Computed values

Formula & Space group & System & Method & Remark & Result \\
\hline
CaTe & P63/mmc & - & diffusion Monte Carlo on cohesion (with LDA's fixed nodes, against r2SCAN) & - & correction by diffusion Monte Carlo to the cohesive energy -0.01 eV per atom \\
TiMn2Rh & Cmcm, orthorhombic & - & DFT-r2SCAN & - & density 7.44 g/cm³; energy above competing phases 77 meV/atom; cohesive energy 4.53 eV/atom; states at Fermi level 0.72 per eV per atom \\
TaPtCu & Pnma & - & DFT-r2SCAN & the magnetic order is undecided & magnetic moment 0.3 μB per atom \\
CoPdGa3 & P3m1, trigonal & - & DFT-r2SCAN & - & calculated band gap 0.0 eV \\
Co3Zn3C & Fd-3m, cubic & - & DFT-PBEsol & - & magnetic moment 0.0 μB per atom \\
FeSe2(221) surface & Pa-3, cubic & no spin & r2SCAN+rVV10 & - & surface energy 1.4 J/m² \\
KSr2OsTc2O9 & I4/mmm, tetragonal & - & DFT-HSE06 & - & magnetic moment 0.0 μB per atom \\
Mn7CrO8 & P42/mmc, tetragonal & - & r2SCAN+U & - & volume 13 Å³ per atom \\